With BLYP, we obtain for a magnesium substitutional on lead (MgPb) in galena (PbS) (12.5% Mg) a calculated maximum bandgap in the neighbourhood of the Fermi energy of 0.782 eV and a calculated E_gap (HOMO-LUMO) of 0.782 eV. In the lab, undoped PbS (galena, Fm-3m) shows a band gap of 0.4 eV.

With HSE06, we obtain for the (110) surface of CoPtZn2 (Fm-3m) (8.3 Å film) a WF of 4.58 eV.

Calculations on Sr2SiO4(1 1 0) (P21/m) (7.7 Å film) with r2SCAN yield an EA of 0.74 eV.

Calculations on a neutral tantalum-on-aluminum antisite defect (TaAl) in TaZnAl2 (P4/mmm) (32-atom cell, from the pure elements) with r2SCAN yield an energy of formation of 0.34 eV.

Calculations on ScInZnSe3(0 1 0) (P21/m) (7.7 Å film) with HSE06 yield a calculated band-gap energy of 2.01 eV.

With r2SCAN, we obtain for Ag2SiTe3 (Cmc21) a hole eff. mass (directional harmonic avg.) of 0.520 m_0.

Calculations on a neutral gold-on-palladium antisite defect (AuPd) (site 3 of 3) in Pd2Au3Cu (C2/m) (36-atom cell) with r2SCAN+SOC yield a density of states within about 0.4 eV of the Fermi energy of 0.390 states/eV per atom.

With PBEsol, we obtain for a (111) thin film of TiRh3 (about 13 Å thick, with Co for the outermost Rh) a WF of 4.67 eV.

Calculations on a (110) thin film of Ta3In (about 7 Å thick) with mBEEF yield a density of states within about 0.2 eV of the Fermi energy of 0.933 states/eV per atom.

With r2SCAN+D3(BJ)-ATM, we obtain for Fr2HgF2Cl2 (I4/mmm) an atomic volume of 28.6 Å³ per atom.

Calculations on a germanium substitutional on nitrogen (GeN) (site 4 of 6) in SrMoN3 (P1) (1 in 18) with r2SCAN+D3(BJ)-ATM yield a substitutional energy of 4.69 eV.

Calculations on a rhenium substitutional on titanium (ReTi) in 1T-TiSe2 (11.1% Re) with r2SCAN+rVV10 (remark: doubtful) yield a total magnetic moment per cell of 2.527 μB and a highest spin moment of any atom of 1.837 μB.